Simulation summary

Formula; Symmetry; System; Theory; Result
(001)-oriented Ga₂Mo₆Ta₃Mg₄C₆ surface; C2/m, no. 12; -; the study of adsorption in HSE06 (starting from r²SCAN's structures); "HSE06 ΔE_ads(C) 4.15 eV; HSE06 ΔE_ads(O) -0.66 eV; ΔΔE_ads(C − O) from HSE06 hybrid DFT 4.81 eV"
(0001)-oriented Mo₂Mg₂C surface; P3̄m1, no. 164; -; the study of adsorption in HSE06 (starting from r²SCAN's structures); "HSE06 ΔE_ads(C) 3.65 eV; HSE06 ΔE_ads(O) -1.48 eV; ΔΔE_ads(C − O) from HSE06 hybrid DFT 5.13 eV"
Cr3Nb9S16; P-3m1; (0001) surface; the study of adsorption in HSE06 (starting from r²SCAN's structures); HSE06 ΔE_ads(C) 3.98 eV